bcc W(110) / Al-terminated θ-CuAl2(110) junction, listed bottom to top, common cell with 11:4 surface unit cells, peak strain 2.3%, successive crystals' close-packed directions rotated 13°
functional: RPBE
remark: the same calculation in r2SCAN missed its lab check; an idealized interface; a lower structure may exist
W_a for CuAl2 over W: 3.07 J/m2

amorphous phase of InGaZnO4 (270 K/ps quench), O atom (bonded to 1 In and 3 Zn; to 1 In and 2 Zn without the defect; 2.49 Å from the defect) at interstitial H (charge +1; as a hydroxyl; nearest metals Ga at 2.5 Å, In at 2.7 Å, Zn at 3.0 Å, In at 3.2 Å and Ga at 3.6 Å)
functional: HSE06 on r²SCAN geometries
remark: such values missed their lab check; a learned potential made the glass
electric quadrupole coupling constant C_Q of the O-17 nucleus: 3.51 MHz